First-principles data

Mg₂Al₅ in #139 (ε = +2.4% along [110], all other strain components zero) was studied in PBEsol, where its average distance from each atom to its closest neighbor equals 2.890 Å, its minimum first-shell coordination distance d_min of Mg equals 2.962 Å and its maximum first-shell Mg–neighbour separation r_max equals 3.043 Å.
In₂B₂N₃P in #156 (fixed Ga₂B₂N₃P cell) was studied in PBE+D3(BJ), where its average distance from each atom to its closest neighbor equals 1.969 Å and its average In-site bond length (first coordination sphere) equals 2.490 Å.
Pb2SnTiO6 in Pmm2 (+2.25% shear strain between [100] and [001]) was studied in PBE, where its average distance from each atom to its closest neighbor equals 2.039 Å, its minimum first-shell coordination distance d_min of Ti equals 1.736 Å and its maximum first-shell Ti–neighbour separation r_max equals 1.736 Å.
Within PBE+D3(BJ), In₃GaSe₃S in #156 ((0001) biaxial strain, ε∥ = -4.5%, ε⊥ = 0) is found to have an average distance from each atom to its closest neighbor of 2.538 Å, a minimum first-shell coordination distance d_min of Ga of 2.470 Å and a maximum first-shell Ga–neighbour separation r_max of 2.591 Å.
Fe6CoPd in Amm2 (+1.5% shear strain between [100] and [010]) was studied in PBEsol, where its average distance from each atom to its closest neighbor equals 2.433 Å, its minimum first-shell coordination distance d_min of Pd equals 2.477 Å and its maximum first-shell Pd–neighbour separation r_max equals 2.885 Å.
Within PBEsol, TiVO4 in Pc (+3% biaxial strain in the (010) plane, other dimensions held) is found to have an average distance from each atom to its closest neighbor of 1.842 Å, a minimum first-shell coordination distance d_min of Ti of 1.823 Å and a maximum first-shell Ti–neighbour separation r_max of 2.279 Å.
A freestanding sheet of GeBiSbS₄ was studied in LDA, where its average distance from each atom to its closest neighbor equals 2.642 Å, its thickness between the outermost atoms equals 9.802 Å, its unit-cell edge length a equals 3.824 Å and its average S-site bond length (first coordination sphere) equals 2.757 Å.
Within PBE, Li₂ZrWO₆ in #146 ((0001) biaxial strain, ε∥ = -4.5%, ε⊥ = 0) is found to have an average distance from each atom to its closest neighbor of 1.901 Å, a minimum first-shell coordination distance d_min of Li of 1.902 Å and a maximum first-shell Li–neighbour separation r_max of 2.194 Å.
LaYbAl₂O₆ in #164 (fixed YYbAl₂O₆ cell) was studied in PBEsol, where its average distance from each atom to its closest neighbor equals 1.905 Å and its average nearest-neighbor distance at the 6-coordinate La site equals 2.301 Å.
Within PBEsol, cobalt aluminide (CoAl) in #221 (fixed IrAl cell) is found to have an average distance from each atom to its closest neighbor of 2.590 Å and an average nearest-neighbor distance at the 8-coordinate Co site of 2.590 Å.
Within r2SCAN, HfCoNiSi2 in I-4m2 (-2.4% biaxial strain in the (001) plane, other dimensions held) is found to have an average distance from each atom to its closest neighbor of 2.326 Å, a minimum first-shell coordination distance d_min of Si of 2.211 Å and a maximum first-shell Si–neighbour separation r_max of 2.267 Å.
NbTi₃O₈ in #25 ((010) biaxial strain, ε∥ = +2.4%, ε⊥ = 0) was studied in r2SCAN, where its average distance from each atom to its closest neighbor equals 1.891 Å, its minimum first-shell coordination distance d_min of Ti equals 1.813 Å and its maximum first-shell Ti–neighbour separation r_max equals 2.063 Å.
A sheet of NbMoS4 (+1.5% uniaxial strain in its plane, at right angles to a shortest lattice vector, other dimensions held) was studied in PBEsol, where its average distance from each atom to its closest neighbor equals 2.415 Å, its thickness between the outermost atoms equals 3.101 Å, its minimum first-shell coordination distance d_min of S equals 2.410 Å and its maximum first-shell S–neighbour separation r_max equals 2.468 Å.
tantalum pentoxide (Ta₂O₅) in #65 ((001) biaxial strain, ε∥ = +3%, ε⊥ = 0) was studied in PBE, where its average distance from each atom to its closest neighbor equals 1.983 Å, its minimum first-shell coordination distance d_min of O equals 1.946 Å and its maximum first-shell O–neighbour separation r_max equals 2.302 Å.
V₃O₂F₄ in #31 (fixed Mn₃O₂F₄ cell) was studied in PBE, where its average distance from each atom to its closest neighbor equals 1.982 Å and its average nearest-neighbor distance at the 6-coordinate V site equals 2.059 Å.
Mg₇Ti in #187 ((0001) biaxial strain, ε∥ = +1.5%, ε⊥ = 0) was studied in PBE, where its average distance from each atom to its closest neighbor equals 3.109 Å, its minimum first-shell coordination distance d_min of Ti equals 3.083 Å and its maximum first-shell Ti–neighbour separation r_max equals 3.226 Å.
Sc₂Zn₂CP₂ in #187 ((0001) biaxial strain, ε∥ = -3.6%, ε⊥ = 0) was studied in PBE, where its average distance from each atom to its closest neighbor equals 2.223 Å, its minimum first-shell coordination distance d_min of Sc equals 2.120 Å and its maximum first-shell Sc–neighbour separation r_max equals 2.801 Å.
Within PBEsol, baddeleyite-type NbNO in P21/c (+3% biaxial strain in the (001) plane, other dimensions held) is found to have an average distance from each atom to its closest neighbor of 2.038 Å, a minimum first-shell coordination distance d_min of Nb of 2.020 Å and a maximum first-shell Nb–neighbour separation r_max of 2.279 Å.
Within PBEsol, B3N2P in Cm (+2.4% uniaxial strain along [010], other dimensions held) is found to have an average distance from each atom to its closest neighbor of 1.643 Å, a minimum first-shell coordination distance d_min of B of 1.541 Å and a maximum first-shell B–neighbour separation r_max of 1.696 Å.
Within PBE, Al6P5As in R3 (on the lattice of Ga6P5As) is found to have an average distance from each atom to its closest neighbor of 2.389 Å and an average nearest-neighbor distance at the 4-coordinate Al site of 2.401 Å.
CoNiSi₄ in #12 (ε = +3% along [001], all other strain components zero) was studied in PBE, where its average distance from each atom to its closest neighbor equals 2.340 Å, its minimum first-shell coordination distance d_min of Si equals 2.335 Å and its maximum first-shell Si–neighbour separation r_max equals 2.811 Å.
Within PBEsol, B-type Sc2O3 in C2/m (+4.5% uniaxial strain along [001], other dimensions held) is found to have an average distance from each atom to its closest neighbor of 2.078 Å, a minimum first-shell coordination distance d_min of O of 2.049 Å and a maximum first-shell O–neighbour separation r_max of 2.599 Å.
Within r2SCAN, copper(I) selenide (Cu₂Se) in #63 (fixed Cu₂S cell) is found to have an average distance from each atom to its closest neighbor of 2.280 Å and an average nearest-neighbor distance at the 5-coordinate Se site of 2.291 Å.
A freestanding sheet of Ta₂SnS₆ was studied in PBEsol, where its average distance from each atom to its closest neighbor equals 2.494 Å, its thickness between the outermost atoms equals 3.790 Å, its unit-cell edge length a equals 3.207 Å, its unit-cell parameter b equals 19.91 Å and its average nearest-neighbor distance at the 4-coordinate Sn site equals 2.711 Å.